At the PBE level, the CdSiN2(11-20) surface (R3m) (t_film = 6.3 Å) shows an electron affinity of 4.6 eV. At the MS2 level, the GaAlAs2(010) surface (Pmc21) (t_film = 20.8 Å) shows an electron affinity of 3.8 eV.